Calculated properties

At the r²SCAN+rVV10 level, C13H11ClF2N2O3 (space group P-1) shows a mean Bader effective charge QB of C of 0.51 e, a mean Bader effective charge QB of H of 0.08 e, a mean Bader effective charge QB of O of -1.16 e, a mean Bader effective charge QB of N of -1.27 e, a mean Bader effective charge QB of Cl of -0.21 e and a mean Bader effective charge QB of F of -0.68 e.

At the r²SCAN+rVV10 level, Ag7SeTe3 (space group Cm) shows a mean Bader effective charge QB of Ag of 0.20 e, a mean Bader effective charge QB of Te of -0.27 e and a mean Bader effective charge QB of Se of -0.60 e.

According to r²SCAN+U, ordered K2.5Na0.5CeS3O12 (space group C2/m) has a mean Bader effective charge QB of K of 0.90 e, a mean Bader effective charge QB of Na of 0.91 e, a mean Bader effective charge QB of Ce of 2.31 e, a mean Bader effective charge QB of S of 4.07 e and a mean Bader effective charge QB of O of -1.44 e.

According to r²SCAN, Ti2Ta2Ir (space group I4/mmm) has a mean Bader effective charge QB of Ti of 1.24 e, a mean Bader effective charge QB of Ta of -0.35 e and a mean Bader effective charge QB of Ir of -1.77 e.